C-on-Si substitutional center near the interface of SiO2 with the polar basal planes of 4H-SiC, amorphous SiO2 on 4H-SiC(0001) (Si face), interface no. 1, 2.1 Å from the interface into the SiO2, site with 4 O nearest neighbours
functional: HISS
remark: one site in one model; one charge is only metastable; includes a wider rearrangement of the stack; the same calculation in HSE06 missed its lab check
Et − Ev (+1/0), 4H-SiC: -1.06 eV